LDA run on MgLa3Y2 (P4/mmm), (101) slab, film thickness 10.6 Å finished: density of states within about 0.2 eV of the Fermi level = 1.503 states/eV per atom
vdW-DF run on Ir5Rh4 (I4/mmm), (001) slab, film thickness 3.8 Å finished: density of states within about 0.2 eV of the Fermi level = 1.847 states/eV per atom
SOGGA run on BaMgCu2 (P63/mmc) finished: density of states within about 0.2 eV of the Fermi level = 0.589 states/eV per atom
LDA run on VCoNi2Si5 (Imm2), (010) slab, film thickness 7.6 Å finished: density of states within about 0.2 eV of the Fermi level = 0.441 states/eV per atom
AM05 run on Ba2AuCu (Amm2) finished: density of states within about 0.2 eV of the Fermi level = 0.691 states/eV per atom, mean Fermi velocity = 4.493 10⁵ m/s
PBEsol run on BaCu2Si (P63/mmc), (10-10) surface, 10.7 Å film finished: density of states within about 0.2 eV of the Fermi level = 0.418 states/eV per atom
r²SCAN run on Sr2PdCuAs2 (P-6m2), (11-20) surface, 8.4 Å film finished: density of states within about 0.2 eV of the Fermi level = 0.489 states/eV per atom
r²SCAN run on TiMoN (I41md), (110) slab, film thickness 4.4 Å finished: density of states within about 0.2 eV of the Fermi level = 0.887 states/eV per atom
r²SCAN run on LaCu2P2 (P-3m1) finished: density of states within about 0.2 eV of the Fermi level = 0.575 states/eV per atom
r²SCAN run on Nb3WCN3 (P3m1) finished: density of states within about 0.2 eV of the Fermi level = 0.167 states/eV per atom
PBEsol run on NbFeNi2 (I4/mmm) finished: density of states within about 0.2 eV of the Fermi level = 0.808 states/eV per atom, mean Fermi velocity = 2.730 10⁵ m/s, spin polarisation near the Fermi level = -56.90 %, shear modulus (Hill average) = 96.05 GPa, Young's modulus (Hill average) = 251.5 GPa, elastic constant C11 = 274.9 GPa
r2SCAN+rVV10 run on BaNiGa3 (I4mm) finished: density of states within about 0.2 eV of the Fermi level = 0.544 states/eV per atom
LDA run on Cu2Si (P-62m), (10-10) surface, 21.9 Å film finished: density of states within about 0.2 eV of the Fermi level = 0.271 states/eV per atom
r²SCAN run on AgCu5 (Amm2), (010) slab, film thickness 5.3 Å (remark: doubtful) finished: density of states within about 0.2 eV of the Fermi level = 0.397 states/eV per atom
SCAN+rVV10 run on Rh2InSn (I4/mmm) finished: density of states within about 0.2 eV of the Fermi level = 0.439 states/eV per atom, mean Fermi velocity = 5.810 10⁵ m/s
r²SCAN run on RuCo3 (P-6m2), (11-20) slab, film thickness 7.7 Å finished: density of states within about 0.2 eV of the Fermi level = 0.927 states/eV per atom, spin polarisation near the Fermi level = -27.94 %, largest spin moment on one atom = 2.025 μB